DFT results

Compound	Symmetry	System	Method	Remark	Result
pristine Cu2O (111) facet	-	surface Cu atom (bonded to O; 3.0 Å below the adsorbate-free surface's top heavy atom; one of 3 alike) beside reacted GaEt3 (split into C4H10Ga (on O) and C2H5CuO (with CuO from the slab, with no bond to the surface)), 0.81 nm⁻² coverage	r²SCAN ΔSCF on r²SCAN+rVV10 geometries	its lab check passed, but had no case like this; another termination may be more stable; the surface is metastable, as it has a lower form; includes a rearrangement of the slab; its calibration, in a metal, may not carry over; other products may be lower; less sure for a transition metal in a compound	Cu 2p3/2 core ionization energy (relative to the vacuum level of the surface with no adsorbate, calibrated using one experimental peak) 937.36 eV
diamond cubic Si	-	defect pair of substitutional Pt and substitutional Se, charge +1, spin 1/2, about C1 symmetry, nucleus: Si with 3 Si at 2.33 to 2.37 Å and 1 Pt at 2.34 Å, 2.34 Å from the atom with the most spin	r²SCAN on HSE06 geometries	sensitive to the k-mesh; rough, as it's sensitive to the k-mesh; the isotropic part lacks core polarization	Si-29 contact hyperfine constant -94.5 MHz; ²⁹Si anisotropic HFCC A_aniso (A∥ = A_iso + 2A_aniso) -20.7 MHz
CH3C(CH2)NH2 on the Al/Cu-terminated η2-CuAl(001) surface, with a the longest and b the shortest cell axis	-	-	detailed balance with unit sticking on r²SCAN+rVV10//rev-vdW-DF2	the same calculation in rev-vdW-DF2 missed its lab check on binding energies	lg(k_des/s⁻¹) at T = 200 °C -2.5; lg(k_des/s⁻¹) at T = 300 °C 1.2; lg(k_des/s⁻¹) at T = 400 °C 3.8
non-crystalline silicon oxycarbide containing 9 atom % C but no H (simulation cell Si42C10O64)	-	one NO molecule, at one cell's bottleneck, in a ring of 8 Si, 1 C and 7 O atoms, centred 2.29 Å from the nearest atom of the undisturbed glass, closest contact O to O 2.50 Å	r²SCAN+rVV10	not checked against measurements; the glass is a bond-switching model; the search can miss sites where the gas takes an electron or reacts; the barrier is only a lower bound for its path	energy barrier for permeation from the gas phase to the highest saddle point on the most favourable path through the glass 0.42 eV; migration barrier from the lowest-energy site to the highest saddle point on the most favorable path through the glass 0.80 eV; ZPE-corrected minus uncorrected permeation barrier 0.05 eV
the first intermediate in the aqueous cleavage of the Si-O bond of SiF3-OZr(OH)3 (a cluster model of a silicate of Zr) by F⁻	-	3 further explicit waters, etchant at 1 mol/L, associative path; at this point: adduct	B3LYP-D4/C-PCM	-	distance between the central Si and the leaving O 1.616 Å
hexagonal La2O3	P-3m1	N on O's site, net spin 1 μB at charge +6 and 0 μB at charge +5, in a metastable form at charge +5	HSE06	it has rearranged away from the named sites; one charge is never the lowest (negative U); an unsure charge correction; the host also self-traps holes; such energies were too low in their lab check	Franck-Condon photoionization energy for hole release from charge +6 2.38 eV
pristine Mo(110) slab	-	band of the bend of CH bonded to two C and Mo (mixed with the C-C stretch of CH bonded to two C and Mo; the higher in wavenumber of 2 such; one mode per cell) at the reacting site before the step C5H5* + H* → CpH (earlier: CpH dissociates at a bond to H), 1.1 nm² surface cell	PBEsol	not checked against measurements	infrared intensity per cell for polarization perpendicular to the surface 0.0 km/mol
AlP (F-43m) at a substitutional C doping level of 3.8×10²⁰ cm⁻³ (P-site dopant fraction x = 1.56%)	-	periodic dopants in the neutral charge state, lattice vectors of the r2SCAN-relaxed undoped host, spin-orbit effects omitted	LAK on r²SCAN geometries	not checked against measurements	penetration of the Fermi level into the valence band of the impurity-free host with as many holes in a uniform negative background 0.080 eV
surface reaction CH2NCH_ads → CHNCH_ads + H_ads on single-crystal Pt(111)	-	-	rev-vdW-DF2	not checked against measurements	reaction energy for separately adsorbed reactants and products 0.13 eV
single interstitial Rh atom in a-W2N	-	relaxation started from the biggest holes in the network, averaged over sites	PBEsol on r²SCAN geometries	the same calculation in r2SCAN missed its lab check; a learned potential made the glass; the glass settled further at some sites; an estimate, as the glass settled further at some sites; single hops understate the barrier to diffusion	solution energy at the saddle point of the lowest-barrier hop, relative to bulk Rh 1.60 eV
an As vacancy near the interface of HfO2 on In-terminated InAs(001)	-	1.9 Å into the InAs from interface 1, the upper cation-terminated (001) face of InAs against HfO2, at a site bonded to 4 In, Fermi level at the VBM of InAs, against grey As	r²SCAN	one site in one model; not checked against measurements	formation energy (q = +3) 2.44 eV; formation energy (q = +2) 2.48 eV; formation energy (q = 0) 2.81 eV; formation energy (q = -4) 6.40 eV
α-cristobalite SiO2(101) at 4.9 NH2/nm²	-	etch step (*O)3SiF + HF(g) + HF(g) → (*O)2SiF2 + *OH + HF(g) (HF breaking the Si-O back bond, with a second HF as the proton's relay), cell area 1.63 nm²	RPBE//r²SCAN+rVV10	r2SCAN+rVV10 missed its lab check on barriers; the surface is metastable, as it has a lower form	activation barrier relative to the adsorbed reactants 1.56 eV; ΔE‡ measured from the separated reactants 0.78 eV; activation energy of the reverse reaction starting from the adsorbed products 0.32 eV
monoclinic HfO2	P21/c	C on O's site next to a vacancy of O, on the O site with 4 Hf neighbours at a mean 2.20 Å and the O site with 3 Hf neighbours at a mean 2.08 Å, net spin 0 μB at charge +2 and 1 μB at charge +1, in a metastable form at charge +1	r²SCAN	it has rearranged away from the named sites; one charge is never the lowest (negative U); one vibration describes it poorly; the host also self-traps holes; from an extrapolated curve; such barriers missed their lab check, and real ones can be far lower	Marcus-theory energy barrier to hole capture, initial charge +1 1.24 eV
amorphous In-Ga oxide (In:Ga = 1:5)	-	O atom (bonded to 2 In and 1 Ga; 3.06 Å from the defect) at an O vacancy (charge +2; the missing O was bonded to 3 Ga; nearest metals Ga at 1.9 Å, Ga at 1.9 Å, Ga at 2.0 Å, Ga at 3.5 Å and Ga at 3.6 Å)	r²SCAN	such values missed their lab check; a learned potential made the glass	¹⁷O quadrupole coupling C_Q (eQV_zz/h) 5.57 MHz; ηQ 0.62
MoN	Pnma, no. 62	C interstitial, most stable site, C replaces N and kicks it off its lattice site, C bonded to 6 Mo, displaced N off-lattice	r²SCAN	rough, from a coarse k-mesh	relaxation volume ΔV_rel 11.0 Å^3
indium zinc oxide (amorphous, 2 In per 1 Zn)	-	In atom (bonded to 6 O; to 5 O without the defect; 3.46 Å from the defect) at an O vacancy (charge 0; the missing O was bonded to 1 In and 2 Zn; nearest metals Zn at 1.7 Å, In at 1.8 Å, Zn at 2.4 Å, In at 3.5 Å and In at 3.5 Å)	HSE06 on r²SCAN geometries	such values missed their lab check, which had only other elements; a learned potential made the glass; includes a lasting rearrangement of the glass	¹¹⁵In quadrupolar coupling constant C_Q -282 MHz
a single Ir adatom at an A step (with a square microfacet) of Ag(111)	-	-	transition-state theory on RPBE with r²SCAN+rVV10's prefactor	the same calculation in r2SCAN+rVV10 missed its lab check on barriers; the adatom is metastable, as it's lower once it enters or rearranges the surface; only a scale, as the barrier is under 3 kT	intralayer hop rate per path on the terrace, 250 °C 7.3e+10 s⁻¹; intralayer hop rate per path on the terrace, 400 °C 1.4e+11 s⁻¹
second transition state in the aqueous cleavage of the Si-N bond of Si(CH3)(NH2)2-NHSiH3 (a cluster model of SiCN) by HF with H3PO4	-	3 further explicit waters, etchant at 1 mol/L, its parts already together, associative path; at this point: H transfer	B3LYP-D4/C-PCM	-	distance between the central Si and the leaving N 1.794 Å; imag. freq. (abs. value) 759 1/cm
indium gallium oxide (amorphous, 1 In per 2 Ga)	-	Ga atom (bonded to 4 O at 1.77 to 1.87 Å), quenched, defect-free, sample ID 7	LAK on r²SCAN geometries	such values missed their lab check; a learned potential made the glass; the sign means little, as η is near 1	C_Q (e²qQ/h) of ⁷¹Ga -19.5 MHz
zinc-blende CdTe	F-43m	Ru on Cd's site, net spin 1 μB at charge +1 and 2 μB at charge 0, in a metastable form at charge 0	HISS	a lower electronic state was found; such values missed their lab check	vertical luminescence energy for conduction-band electron capture, initial defect charge +1 1.05 eV; E_opt (vertical), electron photoionization to the conduction band from charge 0 1.73 eV; Eem^vert (h⁺ capture, initial q = 0) 0.12 eV; Franck-Condon photoionization energy for hole release from charge +1 0.80 eV
antipolar orthorhombic (Pbca) HfO2 with La on 3.12% of the cation sites and H on 1.56% of the anion sites	-	stress-free, one quasi-random Hf31LaO63H cell	PBEsol	not checked against measurements	minimum pseudocubic lattice parameter 5.009 Å; middle pseudocubic lattice parameter 5.064 Å; largest pseudocubic lattice parameter 5.227 Å
indium gallium oxide (amorphous, 1 In per 1 Ga)	-	O atom (bonded to 2 In and 1 Ga at 1.85 to 2.13 Å) (the lower in coupling of 2 such), quenched, defect-free, sample ID 8	LAK on r²SCAN geometries	such values missed their lab check; a learned potential made the glass	¹⁷O quadrupole coupling C_Q (eQV_zz/h) 4.38 MHz
water attack on B(OH)2–OSi(OH)3 with B–O bond rupture in the aqueous phase (molecular model of borosilicate glass)	-	no extra explicit H2O, [etchant] = 1 M, direct route, no adduct	PBE0-D3(BJ)/SMD//B3LYP-D4	this method missed its lab check; the change with temperature is unreliable	log10 of the reaction rate per bond in 1/s from the Eyring equation for pure water at 80 °C -8.7; log10 of the reaction rate per bond in 1/s from the Eyring equation for pure water at 160 °C -5.7
WSi2	I4/mmm	K on Si's site	r²SCAN	not checked against measurements; may not be converged with the cell's size	dissolution energy of K with elemental bulk K and Si as reference states 7.05 eV
gaseous IrO(hfac)(CO)	-	hfac: hexafluoroacetylacetonate	ωB97M-V//ωB97X-D3(BJ)	the singlet is spin-contaminated, so the true gap may be twice this; strong spin-orbit coupling is left out	ΔE(triplet → singlet) 29.8 kJ/mol
HfZrO4	Pc	N on O's site next to Sc on Hf's site, an ordered alloy, in its lowest form at each charge	HSE06	not checked against measurements	relaxation volume in charge state 0 4.2 Å^3; formation energy sensitivity to equibiaxial tensile strain in the (001) plane for the defect with charge 0, ∂E_form/∂ε -23 meV/%; dE_f/dε (uniaxial stress ∥ [100], tensile ε > 0, q = 0) 54 meV/%
reaction Si2Cl6* → 2 SiCl3* on Si-terminated CoSi2(111) precovered with 0.7 iPr-dad per nm²	-	1.49 nm² cell, iPr-dad: 1,4-diisopropyl-1,4-diazabutadiene	RPBE//rev-vdW-DF2	only an estimate, as no saddle converged	TS energy vs. gas-phase reactant 2.66 eV
one Br atom on free-standing monolayer h-BN with a Stone-Wales defect	-	the relaxed defect's two sides differ, and one is called the upper, at the transition state for passing through	rev-vdW-DF2 on r²SCAN+rVV10 geometries	bonds of the sheet break open; new bonds form within the sheet; the guest pulls one of the sheet's atoms from its place; the atom heals the defect	total m_spin 1 Bohr magnetons
bare WC(0001), ending in W	-	ordered monolayer of the carboxylic acid C7H6O2 (R-COOH → RCOO* + ½ H2, R = phenyl), Γ = 3.9 molecules nm⁻², 2/cell	optB88-vdW on rev-vdW-DF2 geometries	not checked against measurements; a carboxylate has bent over, and binds through its carbon too; a ring has leant over, and binds through its carbons	average reaction energy per adsorbate (uncoated surface and gas as reference, negative = favourable) -2.87 eV
B-Nb2O5	C2/c	Cd on Nb's site	DD-RSH-CAM	-	nearest-neighbor Cd-O distance (charge state -2) 2.15 Å; Δr(Cd) from the lattice site, q = -2 0.15 Å; nearest-neighbor Cd-O distance (charge state -3) 2.13 Å; Δr(Cd) from the lattice site, q = -3 0.09 Å
β-Si3N4(0001) surface terminated with 6.0 NH2 and 6.0 NH per nm²	-	band of the antisymmetric Si-N stretch of NH bonded to two Si (2 modes per cell) at the reacting site after the step N-H* + HfI4 → N-HfI3* + HI, 1.5 nm² surface cell	PBEsol	not checked against measurements; the product may have lower forms	infrared intensity per cell for polarization perpendicular to the surface 16 km/mol
Cl at an interstitial site in amorphous In-Ga-Zn oxide (In:Ga:Zn = 2:2:1 at. ratio)	-	site mean	HISS	a learned potential made the glass; not checked against measurements; a lower hop is often missed; one hop doesn't show how mobile it is	minimum Ea for a single Cl hop (q = -1) 1.48 eV